triclinic Hf3ZrO8 in No. 2
functional: r2SCAN, of the electrons alone, at long wavelengths
refractive index anisotropy (Δn): 0.056
refr. index: 2.196